Calculated properties

bare C54-TiSi2(001) vs. a-SiO2 (4.1 OH/nm²), initial uptake of tricarbonyl(trimethylenemethane)ruthenium after the inhibitor trimethoxy(propyl)silane (100 Pa; a layer with a one-molecule gap in each cell wherever it stays), p_precursor = 10 Pa by transition-state theory on optB88-vdW//r2SCAN+rVV10 (no better than guessing on published processes) (remark: r2SCAN+rVV10 missed its lab check on sticking probabilities; first steps on ideal surfaces, not a film's selectivity; one patch of a glass that a learned potential made; the reference surface relaxed to a lower form; the slab has a lower form; this approach missed its lab check on selectivity; uptake on TiSi2(001) is rough) => orders of magnitude in uptake-rate ratio, TiSi2(001) over SiO2, at 150 °C 4.6